Calculated properties

Crystal; Symmetry; Method; Result
CeRu4Sb12; Im-3; PBE; energy of formation -0.32 eV/atom
niobium subcarbide (Nb2C); Pnma; MACE-MPA-0 (a learned potential that was trained on PBE), at its own relaxed structure and not DFT's; volume 14.0 Å³/atom